Ag2PS5 in Cm by r2SCAN+rVV10 => volume per atom 21.9 Å³/atom